Simulation summary

1. TaFePd14 (No. 123), point defect In_Pd (site 4 of 5), 1 in 28: r²SCAN density of states within about 0.4 eV of the Fermi level 0.784 states/eV per atom, spin polarisation near the Fermi level -11.13 %, net spin moment of the cell 8.351 μB, largest spin moment on one atom 3.569 μB
2. RuRhZnSn (No. 216), point defect Ga_Zn, 1 in 8: GGA-PBEsol substitution energy -0.48 eV
3. Hf2V3Fe (No. 166), point defect Hf_Fe (q = 0), 24-atom cell: r²SCAN density of states within about 0.4 eV of the Fermi level 1.046 states/eV per atom
4. Pd4Au4Bi (I4/mmm), (110) surface, 12.3 Å film: r²SCAN+SOC surface energy 1.26 J/m²